Calculated properties

triclinic Cl1 I1 Se8 Ta2 [No. 1] by rev-vdW-DF2 => formation energy -0.54 eV/atom
tetragonal B1 Be4 (100) surface [No. 129], d$_{slab}$ = 8.3 Å by PBEsol => density of states within about 0.2 eV of the Fermi level 0.178 states/eV per atom
Sc8Se3S3 [C2/m] by r²SCAN => mean distance from S to its 6 nearest neighbours 2.578 Å, mean distance from Se to its 6 nearest neighbours 2.657 Å
hexagonal Mo1 Pd3 Pt3 [No. 176] by r²SCAN => density of states within about 0.4 eV of the Fermi level 0.826 states/eV per atom